Simulation summary

We ran r²SCAN+rVV10 on LuCoGaO4 (Cm, monoclinic) (P = 3 GPa) and found that its calculated energy band gap is 1.18 eV.
We ran HSE06 hybrid DFT on Ge3O4 (Pbam, orthorhombic) and found that its calculated energy band gap is 2.34 eV.
We ran HSE06 hybrid DFT on VSi2 (I4/mmm, tetragonal) (lattice parameters set to VGe2 values) and found that its calculated energy band gap is 0.00 eV. When unstrained VSi2 (P6222) is measured, the band gap is 0 eV (a metal, no gap).
When BaSbAs2 (C2/m) (+2.25% shear strain between [010] and [100]) is calculated with r2SCAN meta-GGA, the calculated energy band gap is 0.00 eV.
When cubic K3AlF6 (+2% equibiaxial strain in (001), other strain components zero) is calculated with evGW@r²SCAN, the calculated energy band gap is 11.65 eV.
When tetrataenite (NiFe) (shear strain of +1.12% between the [100] and [001] directions) is calculated with rev-vdW-DF2+SOC, the calculated energy band gap is 0.00 eV.
We ran M06-SX on CoAl6Ge2 (P-6, hexagonal) (-4.5% [11-20] uniaxial strain) and found that its calculated energy band gap is 0.00 eV.
We ran HSE06 hybrid DFT on Au2HgSiS3Se (Cm, monoclinic) (lattice parameters set to Ag2HgSiS3Se values) and found that its calculated energy band gap is 1.17 eV.
We ran HSE06 hybrid DFT on SiSn (I-4) (+1.6% biaxial strain in the (001) plane) and found that its calculated energy band gap is 0.92 eV.
We ran HSE06 hybrid DFT on CoIn2 (Fddd, orthorhombic) (+0.75% [001] uniaxial strain) and found that its calculated energy band gap is 0.00 eV.
When Ba4CaO5 (I4/m, tetragonal) (lattice parameters set to Sr4CaO5 values) is calculated with TASK, the calculated energy band gap is 3.16 eV.
We ran r2SCAN meta-GGA on BaCuPSe4 (I-4) and found that its calculated energy band gap is 1.40 eV.
We ran GLLB-SC on β-CuCNS (R3m, rhombohedral) (-2% isotropic strain within the (10-10) plane) and found that its calculated energy band gap is 4.03 eV. Experimentally, CuCNS (β, R3m) has an optical gap of 3.6 eV (p-type, absorption edge at 345 nm, diffuse reflectance).
When Hg2Zn5Se7 (I-4m2, tetragonal) is calculated with HSE12s+SOC, the calculated energy band gap is 1.16 eV.
We ran r2SCAN meta-GGA on SrMg2V2O8 (R3m) and found that its calculated energy band gap is 3.14 eV.
When CdGeP2 chalcopyrite (ordered, space group I-4) is calculated with HSE06 hybrid DFT, the calculated energy band gap is 1.79 eV. When CdGeP2 (chalcopyrite, I-42d) is measured, the band gap is 1.72 eV.